amorphous phase of InGaZnO4 (3 K/ps quench), Ga atom (bonded to 4 O; 3.61 Å from the defect) at an O vacancy (charge 0; the missing O was bonded to 3 In; nearest metals In at 1.9 Å, In at 2.0 Å, In at 2.1 Å, Zn at 2.9 Å and Ga at 3.4 Å); HSE06 on r2SCAN geometries (remark: such values missed their lab check; a learned potential made the glass); quadrupole interaction constant C_Q of the ⁷¹Ga nucleus: 12.7 MHz
non-crystalline In–Ga–Zn oxide with [In]:[Ga]:[Zn] = 1:3:6, Ga atom (bonded to 4 O; to 5 O without the defect; 2.19 Å from the defect) at an O vacancy holding one H (charge +1; as H on metal; the missing O was bonded to 2 In, 1 Ga and 1 Zn; nearest metals In at 1.8 Å, Zn at 2.2 Å, Ga at 2.2 Å, In at 2.5 Å and Zn at 3.4 Å); HSE06 on r2SCAN geometries (remark: such values missed their lab check; a learned potential made the glass; includes a lasting rearrangement of the glass); quadrupole interaction constant C_Q of the ⁷¹Ga nucleus: 30.5 MHz